Calculated properties

When tricarbonyl(cycloheptatriene)molybdenum adsorbed on a-SiO$_2$ with an OH site density of 4.1 sites/nm² (1.45 nm² cell) is calculated with transition-state theory on r2SCAN+rVV10 (remark: not checked against measurements; one patch of a glass that a learned potential made; the slab has a lower form), the Arrhenius E$_a$ for molecular desorption at 250 °C is 1.04 eV, the base-10 logarithm of the Arrhenius A factor for non-dissociative desorption in s⁻¹ at 250 °C is 19.2, the log10(k$_{des}$/s⁻¹) for molecular desorption at 150 °C is 6.8, the log10(k$_{des}$/s⁻¹) for molecular desorption at 250 °C is 9.2, the log10(k$_{des}$/s⁻¹) for molecular desorption at 350 °C is 10.8 and the log10(k$_{des}$/s⁻¹) for molecular desorption at 450 °C is 11.9.